DFT results

formula	space group	theory	density [g/cm³]	energy above competing phases [meV/atom]	cohesive energy [eV/atom]
Na₅Mg₂Mn₅O₁₄	Cmcm	r2SCAN+rVV10	3.91	22	4.80